r2SCAN+rVV10//rev-vdW-DF2 run on cyclo[CH2CH2CH2CH2CHCH]* → cyclo[CH2CH2CH2CHCHCH]* + H* on Al/Ru-terminated RuAl(110) (remark: the same calculation in rev-vdW-DF2 missed its lab check; the slab's lower magnetic state isn't used) finished: Ea from the adsorbed reactant = 0.08 eV, ETS relative to the gas-phase reactant = -1.33 eV
optB88-vdW//rev-vdW-DF2 run on the reaction CH3CH2CH2CH3* → CH3CH2CH2CH2* + H* on Co/Si-terminated CoSi2(110) (remark: the same calculation in rev-vdW-DF2 missed its lab check) finished: Ea from the adsorbed reactant = 1.06 eV, ETS relative to the gas-phase reactant = 0.52 eV
RPBE//rev-vdW-DF2 run on WF6* → WF5* + F* on W-precovered, Si-terminated tetragonal WSi2(112) (18.5 W/nm²), 1.24 nm² cell (remark: an adsorbed state may be short-lived; it may split as it lands; the layer is metastable; only an estimate, as no saddle converged) finished: Ea from the adsorbed reactant = 0.00 eV
rev-vdW-DF2 run on reaction Al(N(CH3)2)2(Cp)* → Al(N(CH3)2)(Cp)* + N(CH3)2* on Al-terminated D023-ZrAl3(110) (remark: this method missed its lab check) finished: Ea from the adsorbed reactant = 0.47 eV, ETS relative to the gas-phase reactant = -2.61 eV
rev-vdW-DF2 run on elementary step (CH3)3CNH2* → CH3C(CH2)(CH3)NH2* + H* on PF3-covered Ru(0001) with 2.9 preadsorbed PF3 per nm², 1.02 nm² cell (remark: this method missed its lab check on clean surfaces' barriers) finished: Ea from the adsorbed reactant = 0.72 eV, coverage-induced shift of the transition-state energy from its clean-surface value, both relative to the gas phase = -0.10 eV
RPBE//rev-vdW-DF2 run on Ti(CH3)Cl2(ads) → Ti(CH3)Cl(ads) + Cl(ads) on TiN(100) with mixed N/Ti termination finished: Ea from the adsorbed reactant = 1.02 eV
RPBE//rev-vdW-DF2 run on reaction Al(CH3)* → Al* + CH3* on Al/Rh-terminated RhAl(110) precovered with 5.9 P per nm², 1.01 nm² cell (remark: the surface itself rearranges; the barrier may be too low, as DFT didn't follow the whole path) finished: Ea from the adsorbed reactant = 1.51 eV, activation energy of the reverse reaction from the separately adsorbed products = 1.37 eV, coverage-induced shift of the transition-state energy from its clean-surface value, both relative to the gas phase = -0.12 eV
optB88-vdW//rev-vdW-DF2 run on reaction Cu(Me-amd)* → Cu(CH3NC(CH2)NCH3)* + H* on Al/Cu-terminated θ-CuAl2(101), Me-amd: N,N'-dimethylacetamidinate (remark: the same calculation in rev-vdW-DF2 missed its lab check) finished: Ea from the adsorbed reactant = 1.43 eV, ETS relative to the gas-phase reactant = -3.34 eV